First-principles data

With TASK, we obtain for half-Heusler YNiBi (biaxially strained by +2% in the (001) plane) a calculated electronic band gap of 0.30 eV.
Calculations on WPdNi2Ge2 [P4mm] (+2.25% shear strain between [110] and [001]) with GGA-PBEsol yield a calculated electronic band gap of 0.00 eV.